{"compound": "YIn7", "space_group": "Fm-3m", "method": "linear response in r²SCAN", "electron-phonon coupling strength": 0.86}
{"compound": "Mg2ScO3", "space_group": "Immm", "method": "linear response in r²SCAN", "electron-phonon coupling strength": 0.40}
{"compound": "Cu5Ge", "space_group": "R32", "method": "linear response in r²SCAN", "electron-phonon coupling strength": 0.32}
{"compound": "C16 Zr2Ni", "space_group": "I4/mcm", "system": "spin-orbit: if heavy", "method": "linear response in r²SCAN", "electron-phonon coupling strength": 0.79}
{"compound": "Y3S4", "space_group": "Cmmm", "method": "linear response in r²SCAN", "electron-phonon coupling strength": 0.25}
{"compound": "Mg6Rh5Au", "space_group": "Cmmm", "method": "linear response in PBEsol", "electron-phonon coupling strength": 0.15}
{"compound": "TbCd3", "space_group": "P63/mmc", "method": "linear response in r²SCAN", "electron-phonon coupling strength": 0.42}
{"compound": "Hf4ON", "space_group": "P21/c", "method": "linear response in r²SCAN", "electron-phonon coupling strength": 0.41}